Computed values

Fe₂Ni₃Co in P2/m was studied in vdW-DF, where its density of states within about 0.2 eV of the Fermi energy equals 0.729 states/eV per atom, its spin polarization P close to the Fermi level equals -57.70 % and its maximum local spin moment equals 2.628 Bohr magnetons.

Ga₃Nb in I4/mmm (+1.6% axial strain in the [001] direction) was studied in PBEsol+SOC, where its density of states within about 0.2 eV of the Fermi energy equals 0.169 states/eV per atom and its avg. Fermi velocity vF equals 3.410 10⁵ m/s.